First-principles data

[TASK] NaInP (C2/m, no. 12): calculated widest DOS gap near the Fermi level E_F = 1.386 eV, calculated E_LUMO − E_HOMO = 1.386 eV
[SOGGA11-X] cubic RbNiF3, Li incorporated on the Ni sublattice, sublattice concentration 1/6: total spin magnetic moment of the cell = 1 μ_B, maximum spin magnetic moment on a single atom = 1.803 μ_B
[HISS] NaSe (P63/mmc): calculated band-gap energy = 1.88 eV
[DFT-r2SCAN] Ge2Sn3SiC6 (P1, no. 1): mean nearest-neighbour (NN) distance of tin for a coordination number of 2 = 2.207 Å